orthorhombic Cr2 O4 Si1 in Fddd
functional: r²SCAN
E_form: -2.3 eV per atom

orthorhombic F6 In1 K1 Ni1 in Pna21
functional: r²SCAN+U
total magnetic moment per atom: 0.0 μ_B/atom

rhombohedral Mn1 O3 Tc1 in R-3
functional: r²SCANh
E_form: -1.9 eV per atom

Nb
functional: r²SCAN
mass density: 8.57 g cm⁻³
cohesive energy: 6.43 eV per atom
D(E_F): 1.42 per eV per atom
measured: density 8.57 g/cm³ (bc cubic, 293 K), cohesive energy 7.57 eV per atom (0 K)

rhombohedral Fe1 Li2 Nb1 O6 in R3
functional: GGA-PBE
cell volume per atom: 10 A^3/atom

trigonal O8 Rb1 Sc1 Se2 in P-3
functional: G0W0 from r²SCAN, before the exciton
calculated fundamental gap from G0W0 without electron–hole interaction: 7.67 eV

tetragonal Cr1 Se1 in P4/nmm
functional: GGA-PBEsol
remark: the magnetic order is undecided
total magnetic moment per atom: 0.2 μ_B/atom

tetragonal Ba2 Be3 O5 in P-421m
functional: the learned potential PET-MAD, at its own relaxed structure and not DFT's
V_0 (MLIP-relaxed structure): 13.93 A^3/atom
MLIP formation energy (MLIP-relaxed structures): -2.714 eV per atom
MLIP energy above competing phases (MLIP-relaxed structures): 211 meV per atom

cubic H6 Li1 Mn1 Sr2 in Fm-3m
functional: GGA-PBE
calculated direct gap E_g^dir: 0.93 eV

tetragonal Bi3 Mn1 O1 Sr5 in P4/nmm
functional: r²SCAN
E_form: -1.3 eV per atom

tetragonal Co1 H5 Mn2 O1 in I4mm
functional: r²SCAN+rVV10
calculated energy band gap: 1.1 eV

hexagonal Cd3 I1 Sb1 Se3 Te1 in P63mc
functional: r²SCAN+D4
cell volume per atom: 32 A^3/atom

monoclinic Ag1 C1 Na1 O3 in C2/m
functional: r²SCAN
total magnetic moment per atom: 0.0 μ_B/atom

cubic Ca2 S4 Si1 in Fd-3m
functional: r²SCANh
cell volume per atom: 22 A^3/atom

SrB2O3F2 in P63cm
functional: r²SCAN
cell volume per atom: 10 A^3/atom

G-La2Si2O7
functional: r²SCAN
mass density: 4.69 g cm⁻³
formation energy with respect to competing phases: 5 meV per atom
cohesive energy: 6.86 eV per atom
measured: density 4.85 g/cm³ (monoclinic)